Computed values

Ga2Al3As5 in R3m, (11-20) surface, 6.1 Å film
functional: PET-MAD-S 1.6+D3(BJ) (machine-learned potential)
surface energy σ: 1.0 J/m^2

ordered PbS₀.₅Se₀.₅ (112̄0) surface in P3m1, 6.3 Å film
functional: PBEsol
surface energy σ: 0.5 J/m^2

ordered Cd₀.₅Zn₀.₅Te (112̄0) surface in P3m1, 9.0 Å film
functional: PET-OMat-S+D3(BJ) (machine-learned potential)
surface energy σ: 0.3 J/m^2

TiAl in Pmmm, (110) surface, 4.7 Å film
functional: PBEsol
surface energy σ: 1.5 J/m^2